First-principles data

Compound & Space group & Case & Method & Remark & Result \\
\hline
Hf$_{2}$TiV$_{2}$S$_{10}$ & #164 & - & GAM & - & N(E) within ~0.4 eV of E$_{F}$ 0.367 states/eV per atom; degree of spin polarisation around E$_{F}$ 76.46 %; maximum local spin moment 1.449 μB \\
TaPdCu$_{4}$ & #216 & Pt substitutional on Pd (PtPd), 1 of 4 replaced & TM & doubtful: the cell isn't fully relaxed & N(E) within ~0.4 eV of E$_{F}$ 0.454 states/eV per atom \\
DyTl$_{3}$ & #221 & - & DFT (r2SCAN) & - & N(E) within ~0.4 eV of E$_{F}$ 1.291 states/eV per atom; maximum local spin moment 4.447 μB \\
CaLa5Au6 & C2/m & - & r²SCAN+SOC & - & N(E) within ~0.4 eV of E$_{F}$ 0.737 states/eV per atom \\
Ag$_{13}$In$_{3}$ & #38 & - & DFT (PBEsol) & doubtful & N(E) within ~0.4 eV of E$_{F}$ 0.261 states/eV per atom \\
SnGeTe$_{3}$ & #162 & neutral Sn vacancy (VSn), supercell size: 30 atoms & MS-PBEl & - & N(E) within ~0.4 eV of E$_{F}$ 0.365 states/eV per atom \\
Ca$_{2}$RhPd$_{3}$Ge$_{4}$ & #115 & Li substitutional on Pd (LiPd) (5-fold site), 16.7% Li doping & WC & - & N(E) within ~0.4 eV of E$_{F}$ 0.449 states/eV per atom \\
Pd$_{3}$Au$_{3}$Ag & #176 & - & DFT (r2SCAN) & - & N(E) within ~0.4 eV of E$_{F}$ 0.609 states/eV per atom \\